- IrCoRu2Mo2Si6 (Fmm2, No. 42), strained +3.6% in shear between [010] and [001]: PET-OMAD-S (machine-learned potential) ΔE vs. the undeformed cell 2.846 meV/atom, τ_shear 1.706 GPa
- AlLaTe2 (Pm, No. 6), -1.2% uniaxial strain parallel to [001]: DFT-LDA wavenumber of the lowest-lying optical phonon at the Brillouin zone centre (negative if imaginary) 77.45 cm⁻¹
- AuSn2 (Pnnm): r2SCAN meta-GGA (remark: without LO-TO splitting) highest phonon wavenumber at q = 0 (without LO–TO splitting) 167 cm⁻¹
- SnGeSiO6 (P312, No. 149): LAK volume per atom 9.7 Å³/atom
- Zn5S2Se3 (Imm2, No. 44), +2.4% uniaxial deformation along [010], cell otherwise fixed: GGA-PBEsol (remark: without LO-TO splitting) highest phonon wavenumber at q = 0 (without LO–TO splitting) 311 cm⁻¹
- VMg4O5 (I4/m, No. 87): HSE06 hybrid DFT (remark: not the ground state) wavenumber of the lowest-lying optical phonon at the Brillouin zone centre (negative if imaginary) 270.3 cm⁻¹
- PtRuZrSc (I-4m2, No. 119): r2SCAN meta-GGA volume per atom 17.5 Å³/atom
- Al2ScYN4 (C2/m, No. 12), (001) plane strained biaxially by +4.5%, remaining dimensions unchanged: GGA-PBEsol calculated band gap 0.87 eV